{"formula": "clean (10-10) surface of GaN", "case": "C atom (bonded to H and 2 C, and to Ga of the surface; one of 2 alike) of intact adsorbed MgCp2, θ = 1.01 nm⁻²", "xc": "HSE06 ΔSCF on r2SCAN+rVV10 geometries", "remark": "its lab check passed, but had no case like this; partly dissociated, with a bond stretched by over 18%", "C 1s binding energy (referenced to the vacuum level of the adsorbate-free surface, calibrated to one measured line) [eV]": 289.33}
{"formula": "rock salt ZnO with Li on 16.7% of the cation sites and Al on 16.7% of the cation sites", "case": "stress-free, one quasi-random Zn32Li8Al8O48 cell", "xc": "LDA", "remark": "not checked against measurements", "cell parameter a [Å]": 4.142}
{"formula": "H⁺ attached to O at the 180° (110) DW in polar o-phase Hf₀.₅Zr₀.₅O₂ (Pca2_1)", "case": "tetragonal pattern reversed, polar layers in registry, cation order in alternating planes along c, q = +1, defect at (0.25, 0.75, 0.25) in fractional coordinates of the non-polar parent cell, CN = 3 O site, 74 Å² of wall per defect, O goes through the cation plane during motion", "xc": "LDA on r2SCAN+rVV10 geometries", "remark": "not checked against measurements; depends on the cell's width; uncorrected for its images' field, which can attract the wall", "energy barrier for the DW to step through the point defect, easy direction of motion [eV]": 0.184, "energy barrier for the DW to step through the point defect, hard direction of motion [eV]": 0.277, "overall DW propagation barrier across the defect site (easier direction) [eV]": 0.410, "overall energy barrier for the domain wall to pass the defect, harder direction [eV]": 0.410}
{"formula": "In-Ga-O in the amorphous phase (In:Ga at. ratio 1:2)", "case": "Ga atom (bonded to 4 O; 2.62 Å from the defect) at an O vacancy holding one H (charge +1; as H on metal; the missing O was bonded to 3 Ga; nearest metals Ga at 1.9 Å, Ga at 1.9 Å, Ga at 2.6 Å, In at 3.2 Å and Ga at 3.3 Å)", "xc": "HSE06 on r2SCAN geometries", "remark": "such values missed their lab check; a learned potential made the glass", "C_Q(⁷¹Ga) [MHz]": 14.3}
{"formula": "Ga-Zn-O in the amorphous phase (Ga:Zn at. ratio 1:5)", "case": "O atom (bonded to 4 Zn; 2.66 Å from the defect) at an O vacancy with one H 2.1 Å away (charge -1; as H on metal; the missing O was bonded to 1 Ga and 2 Zn; the metals nearest to the vacant site are Ga at 1.4 Å, Zn at 1.7 Å, Zn at 1.7 Å, Zn at 2.9 Å and Ga at 3.2 Å)", "xc": "r2SCAN", "remark": "not checked against measurements; a learned potential made the glass; metals trap two of the electrons, and in HSE06 such forms are almost never as stable as charge +1; without the cell's charged background, about 0.2 eV higher per unit of positive charge; with the core hole its sign may differ", "initial-state O 1s binding energy relative to the average for oxygen in the defect-free film [eV]": -0.52, "initial-state O 1s core-level shift (CLS) from the same atom's binding energy in the pristine structure [eV]": -0.10}
{"formula": "perovskite-type SrTiO₃/SrZrO₃ superlattice with (110) interfaces", "case": "stress-free P21 phase, 1 cation planes alternating with 3, pseudocubic frame with a ≤ b", "xc": "PBEsol", "remark": "not checked against measurements", "lattice parameter along the a axis [Å]": 4.037, "lattice parameter b [Å]": 4.037, "length of lattice vector c [Å]": 4.073, "cell volume divided by the number of formula units [Å^3]": 66.38, "mean metal–anion–metal bridging angle between octahedra [°]": 157.6, "maximum absolute deviation of the lattice angles α, β, γ from 90° [°]": 0.2}
{"formula": "Ru(0001), with a quarter layer of O in hcp hollows (2×2)", "case": "band of the rock of CH3 bonded to Ru (the higher in wavenumber of 2 such; one mode per cell) at the reacting site after the step InMe3 → InMe2* + Me*, in-plane cell area of 1.0 nm²", "xc": "PBEsol", "remark": "such values missed their lab check in r2SCAN+rVV10; another conformer than in r2SCAN+rVV10; the product may have lower forms", "harmonic wavenumber [1/cm]": 669}
{"formula": "bare Ge(100), with buckled dimers (p(2×2))", "case": "band of the symmetric C-H stretch of CH2 bonded to C and N (the lower in wavenumber of 2 such; one mode per cell) at the reacting site after the step Hf(NEtMe)4 → Hf(NEtMe)3* + NEtMe*, 1.3 nm² cell", "xc": "rev-vdW-DF2", "remark": "the product may have lower forms", "mean bond length ⟨r⟩ of the stretching bonds [Å]": 1.113}
{"formula": "bare (111)-oriented copper surface", "case": "C atom (in C11H10Co2O5; bonded to 2 C and 2 Co) of the adsorbed product of the step CCTBA → CO* + C11H10Co2O5* (CCTBA dissociates at its Co-C bond), θ = 1.14 nm⁻²", "xc": "PBEsol ΔSCF on r2SCAN+rVV10 geometries", "remark": "not checked against measurements; the product may have lower forms", "core-level C 1s binding-energy shift (relative to C bonded to 2 C and 2 Co in gaseous CCTBA, after adding the adsorbate-free surface's work function) [eV]": -1.51}
{"formula": "Rh(111) with no preadsorbed species", "case": "band of the in-plane vibration of H bonded to three Rh (the lower in wavenumber of 2 such; one mode per cell) at the reacting site before the step SiH3* → SiH2* + H* (earlier: SiH4 dissociates at its bond to H), in-plane cell area of 1.0 nm²", "xc": "PBEsol", "remark": "not checked against measurements; two H had left the Si atom beforehand, which the equation doesn't show", "IR intensity per cell with the field normal to the surface [km/mol]": 0.0}
{"formula": "H interstitial near the amorphous SiO₂/monolayer MoS₂ interface", "case": "depth 0.4 Å in 1L-MoS₂ (from interface 2), 1 O neighbours at q = +1, 1 S neighbours at q = -1", "xc": "r2SCAN+rVV10", "remark": "one site in one model; a metastable level in HSE06; the same calculation in HSE06 missed its lab check", "Fermi level at the 0/-1 charge-state crossover, relative to the monolayer MoS₂ VBM [eV]": 1.62}
{"formula": "amorphous In-Ga-Zn oxide (In:Ga:Zn = 1:1:4)", "case": "Zn atom (with a share of the trapped electrons; neighbours O at 1.94, 1.96 and 2.13 Å; nearest metal Zn at 2.53 Å; 1.61 Å from the defect) at an O vacancy (charge 0; the missing O was bonded to 1 In and 2 Zn; nearest metals Zn at 1.6 Å, Zn at 1.7 Å, In at 1.8 Å, Zn at 2.8 Å and In at 3.0 Å)", "xc": "r2SCAN", "remark": "such values missed their lab check; a learned potential made the glass", "C_Q (e²qQ/h) of ⁶⁷Zn [MHz]": 14.3, "quadrupole asymmetry parameter η": 0.47}